DFT results

RhPdAs (space group P-62m) by PET-OMAD-S (machine-learned potential) → shear modulus (Hill average) 48.70 GPa, Young's modulus (Hill average) 134.3 GPa, elastic constant C11 263.5 GPa, elastic constant C12 177.5 GPa, elastic constant C13 153.5 GPa, elastic constant C33 202.9 GPa
calcium titanate-type magnesium aluminate by rigid-ion Morse (force field) → shear modulus (Hill average) 113.8 GPa, Young's modulus (Hill average) 293.6 GPa, Poisson's ratio (Hill average) 0.290, longitudinal speed of sound in a polycrystal 9.850 km/s, transverse speed of sound in a polycrystal 5.356 km/s, elastic Debye temperature 871.5 K [observed: MgAl2O4 (cubic, Fd-3m): shear modulus 108.5 GPa; MgAl2O4 (spinel, Fd-3m): Young's modulus 238 GPa (ceramic, 5% porosity), Poisson's ratio 0.26 (polycrystal), longitudinal speed of sound 9.93 km/s (isotropic polycrystalline average), transverse speed of sound 5.65 km/s, Debye temperature 850 K (single crystal)]
A15 Ta<sub>3</sub>Au by PET-MAD-S 1.6 (machine-learned potential) → shear modulus (Hill average) 58.53 GPa, Young's modulus (Hill average) 157.6 GPa, elastic constant C11 310.1 GPa, elastic constant C12 100.9 GPa, elastic constant C44 38.85 GPa, Poisson's ratio (Hill average) 0.346
Ga<sub>4</sub>AlB<sub>3</sub>As<sub>8</sub> (space group Pmm2, orthorhombic) by PET-OMat-S (machine-learned potential) → shear modulus (Hill average) 50.01 GPa, Young's modulus (Hill average) 123.8 GPa, Poisson's ratio (Hill average) 0.238, Vickers hardness (empirical estimate) 7.552 GPa, longitudinal speed of sound in a polycrystal 5.436 km/s, transverse speed of sound in a polycrystal 3.188 km/s
RhSeBr (space group P3m1, trigonal), with the lattice vectors of RhTeBr by DFT-LDA → shear modulus (Hill average) 10.66 GPa, Young's modulus (Hill average) 24.79 GPa, elastic constant C11 88.56 GPa, elastic constant C12 16.10 GPa, elastic constant C13 1.63 GPa
Cd<sub>5</sub>SeTe<sub>4</sub> (space group I-4m2, tetragonal) by MACE-MPA-0 (machine-learned potential) → shear modulus (Hill average) 11.95 GPa, Young's modulus (Hill average) 32.10 GPa, elastic constant C11 54.14 GPa, elastic constant C12 17.92 GPa, elastic constant C13 29.51 GPa, elastic constant C33 43.96 GPa
Mg2WO5 (space group Cmcm) by PET-OMat-S (machine-learned potential) → shear modulus (Hill average) 63.19 GPa, Young's modulus (Hill average) 161.6 GPa, Poisson's ratio (Hill average) 0.279, longitudinal speed of sound in a polycrystal 6.323 km/s, transverse speed of sound in a polycrystal 3.502 km/s, elastic Debye temperature 499.3 K
HfZr2NbO8 (space group I4/mmm) by MACE-MPA-0 (machine-learned potential) → shear modulus (Hill average) 92.23 GPa, Young's modulus (Hill average) 245.8 GPa, elastic constant C11 534.7 GPa, elastic constant C12 100.5 GPa, elastic constant C13 98.29 GPa, elastic constant C33 540.5 GPa